Calculated properties

PBEsol run on MnCoAs (Pmm2), (100) surface, 12.4 Å film finished: density of states within about 0.2 eV of the Fermi level = 0.823 states/eV per atom, spin polarisation near the Fermi level = -15.60 %, largest spin moment on one atom = 3.377 μB
r2SCAN run on HfZrTiN3 (Imm2), (010) surface, 4.4 Å film (remark: doubtful) finished: density of states within about 0.2 eV of the Fermi level = 0.459 states/eV per atom
PBEsol run on nickel disilicide (Fm-3m), (1 1 1) surface, thickness t = 15.7 Å finished: density of states within about 0.2 eV of the Fermi level = 0.328 states/eV per atom
PBE+D3(BJ) run on nickel hexathiohypodiphosphate (C2/m), freestanding sheet, thickness of 2 layers (remark: not the ground state) finished: density of states within about 0.2 eV of the Fermi level = 0.249 states/eV per atom, spin polarisation near the Fermi level = -4.87 %, largest spin moment on one atom = 1.230 μB
PBEsol run on fcc nickel, (0 0 1) surface, thickness t = 5.2 Å finished: density of states within about 0.2 eV of the Fermi level = 1.617 states/eV per atom, spin polarisation near the Fermi level = -76.71 %, largest spin moment on one atom = 0.736 μB
LDA run on FeB-type TiSi (Pnma), (001) surface, 7.4 Å film finished: density of states within about 0.2 eV of the Fermi level = 1.025 states/eV per atom
PBEsol run on WRu (R-3m), (11-20) surface, thickness t = 8.3 Å finished: density of states within about 0.2 eV of the Fermi level = 0.941 states/eV per atom
LDA (VWN) run on MnAu2Al (Fm-3m), (110) surface, 4.5 Å film finished: density of states within about 0.2 eV of the Fermi level = 0.530 states/eV per atom, spin polarisation near the Fermi level = -8.87 %, largest spin moment on one atom = 4.104 μB
PBE run on NbWMo (Fmm2), (0 1 0) surface, thickness t = 11.2 Å finished: density of states within about 0.2 eV of the Fermi level = 0.728 states/eV per atom
PBE run on Pt2GeSi, (100)-oriented film, roughly 7 angstroms thick, using the ordered phase's crystallographic axes finished: density of states within about 0.2 eV of the Fermi level = 0.413 states/eV per atom
PBE run on AgCd (P-6m2), (11-20) surface, thickness t = 6.0 Å (remark: doubtful) finished: density of states within about 0.2 eV of the Fermi level = 0.334 states/eV per atom
PBEsol run on RuNi2Cu2 (C2/m), (001) surface, 8.1 Å film finished: density of states within about 0.2 eV of the Fermi level = 1.111 states/eV per atom, spin polarisation near the Fermi level = -7.78 %, largest spin moment on one atom = 0.763 μB